Computed values

RPBE on r²SCAN geometries run on Au atom inserted into amorphous Cu₅₀Zr₅₀, relaxation started from the biggest holes in the network, averaged over sites (remark: the same calculation in r2SCAN missed its lab check; a learned potential made the glass; other atoms move most in some hops; single hops understate the barrier to diffusion) finished: activation energy of the lowest-barrier elementary jump = 0.86 eV